Calculated properties

We ran r2SCAN+rVV10 on a surface Al atom (bonded to 3 O, and to Cl of the adsorbate; 0.5 Å above the adsorbate-free surface's top heavy atom) beside reacted SnCl4 (split into Cl3Sn (on Al and O) and Cl (on Al)) on Al$_2$O$_3$(0001) (α phase, clean surface) (θ = 0.73 nm⁻²) (remark: other products may be lower) and found that its length of the shortest aluminum–oxygen bond is 1.76 Å, its max. Al-O bond distance is 1.77 Å and its substrate–adsorbate bond distance d(Al–Cl) is 2.14 Å.